DFT results

A 2D sheet of ordered ZrSe$_{1.5}$Te$_{0.5}$ (C2/m, #12) (2 layers) was studied in rVV10, where its work function Φ equals 5.2 eV.
The (001) facet of C3 Hf2 Mo2 (C2/m, #12) (5.2 Å film) was studied in r²SCAN, where its work function Φ equals 4.1 eV.
Within GGA-PBEsol, the (100) facet of Nb1 Ta2 (I4/mmm, #139) (11.5 Å film) is found to have a work function Φ of 3.8 eV.
The (110) surface of HfTiTaPd (P4mm) (6.8 Å film) was studied in DFT-LDA, where its work function Φ equals 4.0 eV.
Within GGA-PBEsol, the (11$\bar{2}$0) facet of As2 C2 Nb3 Ti1 (P3m1, #156) (4.9 Å film) is found to have a work function Φ of 4.1 eV.
The (11$\bar{2}$0) facet of Au1 C1 Mn2 (R$\bar{3}$m, #166) (5.8 Å film) was studied in GGA-PBEsol, where its work function Φ equals 4.4 eV.
The (11$\bar{2}$0) facet of Fe1 Ir2 Pd1 (R$\bar{3}$m, #166) (8.1 Å film) was studied in HSE (remark: doubtful), where its work function Φ equals 4.6 eV.
The (10$\bar{1}$0) facet of Pd2 Sn1 (P$\bar{6}$2m, #189) (19.2 Å film) was studied in r2SCAN+SOC, where its work function Φ equals 4.6 eV.
Within DFT-LDA, the (0001) facet of As1 Fe3 (P6$_{3}$/mmc, #194) (6.3 Å film) is found to have a work function Φ of 4.5 eV.
The (110) facet of Ag1 La5 Zn4 (P4/mmm, #123) (5.3 Å film) was studied in HSE12s (remark: doubtful: the cells may differ in a second way, such as a distortion that only some of them made, so their differences needn't come from the stated change), where its work function Φ equals 2.8 eV.
Within GGA-PBEsol, the (001) facet of Hf4 N4 Sc1 (I4/m, #87) (6.7 Å film) is found to have a work function Φ of 2.5 eV.
The (001) facet of Al2 Ba1 Pt1 (Cmcm, #63) (14.6 Å film) was studied in rev-vdW-DF2, where its work function Φ equals 3.5 eV.
The (100) surface of AuCu2SiS4 (I-42m) (10.7 Å film) was studied in GGA-PBEsol, where its work function Φ equals 6.1 eV.
Within GGA-PBEsol, the (100) surface of Co2Pt2Ni7 (C2/m) (11.4 Å film) is found to have a work function Φ of 5.0 eV.
Within r²SCAN, the (001) facet of Co2 Cr1 Ir1 (Cmcm, #63) (4.0 Å film) (remark: doubtful) is found to have a work function Φ of 4.9 eV.
Within v2-sregTM, the (0001) surface of Fe4Co3 (R-3m) (5.7 Å film) is found to have a work function Φ of 4.1 eV.